Simulation summary

An O atom (bonded to 1 In and 3 Zn; 3.13 Å from the defect) at an O vacancy (charge 0; the missing O was bonded to 3 In and 1 Zn; nearest metals Zn at 1.9 Å, In at 1.9 Å, In at 2.1 Å, In at 2.3 Å and Ga at 3.3 Å) in amorphous multicomponent oxide with In, Ga and Zn cations in a mole ratio of 2:1:3 was studied in DFT (r2SCAN) (remark: such values missed their lab check; a learned potential made the glass), where its C_Q(¹⁷O) equals -2.04 MHz and its EFG tensor asymmetry equals 0.11.
An O atom (bonded to 2 In and 2 Ga at 1.98 to 2.27 Å) in amorphous In-Ga mixed oxide with a molar In-to-Ga ratio of 2:1 (defect-free, quenched sample 6) was studied in LAK on r2SCAN geometries (remark: such values missed their lab check; a learned potential made the glass), where its C_Q(¹⁷O) equals 1.74 MHz.
An O atom (bonded to 2 In and 1 Zn; 3.08 Å from the defect) at an O vacancy with one H 3.9 Å away (charge -1; as H on metal; the missing O was bonded to 1 In and 3 Zn; the metals nearest to the vacant site are Zn at 1.5 Å, Zn at 1.7 Å, Zn at 1.8 Å, Zn at 2.6 Å and Zn at 2.9 Å) in amorphous In-Zn mixed oxide with a molar In-to-Zn ratio of 1:3 was studied in DFT (r2SCAN) (remark: such values missed their lab check; a learned potential made the glass; metals trap two of the electrons, and in HSE06 such forms are almost never as stable as charge +1), where its C_Q(¹⁷O) equals 4.89 MHz and its EFG tensor asymmetry equals 0.29.
An O atom (bonded to 3 Ga; 2.98 Å from the defect) at an O vacancy (charge 0; the missing O was bonded to 3 Ga; nearest metals Ga at 1.5 Å, Ga at 1.6 Å, Ga at 2.3 Å, In at 3.5 Å and Ga at 3.7 Å) in amorphous In-Ga mixed oxide with a molar In-to-Ga ratio of 1:5 was studied in LAK on r2SCAN geometries (remark: such values missed their lab check; a learned potential made the glass), where its C_Q(¹⁷O) equals 5.51 MHz.